Al₆Re (No. 63), 0.2 at.% excess Re by RPBE + dilute-defect thermodynamics (remark: the same calculation in r2SCAN missed its lab check on diffusion in compounds; a lower path may exist) → Q_eff for Re interstitial-mediated diffusion, ∥ b, 300 °C (E_f + E_m) 2.47 eV